Simulation summary

DFT-LDA gives ZrNb$_2$Ti$_3$Ge$_2$Si (space group Amm2, orthorhombic) (remark: doubtful: it includes the strain energy of another functional's geometry) an energy of mixing from Zr3Ti3Ge2Si and Nb3Ti3Ge2Si in the P-62m structure of -12.59 meV/atom.